First-principles data

[r²SCAN molecular dynamics] O-modified Cu(111) (9.1 O nm⁻² added to the bare surface), recoil ejection of O from the surface, kick along the outward normal to the O atom, which has 4 O-Cu bonds to the surface and lies 1.45 Å below the highest atom, 0.66 nm² cell at 0 K, one trajectory after a recoil of 7.426 eV: O rise (t = 57.93 fs) = 3.55 angstrom, O rise (t = 70.76 fs) = 4.01 angstrom, O rise (t = 86.72 fs) = 4.54 angstrom